Formula; Symmetry; Case; Method; Remark; Total energy with respect to the Pmm2-ordered phase [meV atom⁻¹]
Ga4PAs3; Amm2; -; DFT (PBEsol); -; 2.401
orthorhombic SnZrPb2O6; Amm2; -; MACE-MPA-0 (machine-learned potential); -; -7.217
ScBa2TaO6; P4/mmm; P4/mmm order with 67% unlike pairs; r2SCAN+rVV10; doubtful: it includes the strain energy of another functional's geometry; -38.25
orthorhombic GaTlPAs; P222_1; -; MACE-MPA-0 (machine-learned potential); -; -1.566